First-principles data

At the DFT-r2SCAN level, MnFe3Co4 (space group R-3m) shows a mean E_vac for a set of vacancies of 1.58 eV.
At the r2SCAN+rVV10 level, SrY3Si4 (space group No. 63) shows a mean E_vac for a set of vacancies of 1.79 eV.
At the DFT-PBEsol level, SmThGe2 (space group Cmcm) shows a mean E_vac for a set of vacancies of 2.62 eV.
At the DFT-r2SCAN level, Hf2CrCo3 (space group No. 166) shows a mean E_vac for a set of vacancies of 2.37 eV.
According to DFT-r2SCAN, Hf2CuAl3 (space group No. 194) has a mean E_vac for a set of vacancies of 2.15 eV.
According to DFT-r2SCAN, CsCl-type IrAl has a mean E_vac for a set of vacancies of 0.11 eV.
At the DFT-r2SCAN level, CrB-type YGe (space group Cmcm) shows a mean E_vac for a set of vacancies of 1.88 eV.
At the DFT-r2SCAN level, Ti6Ru7Al (space group No. 148) shows a mean E_vac for a set of vacancies of 3.20 eV.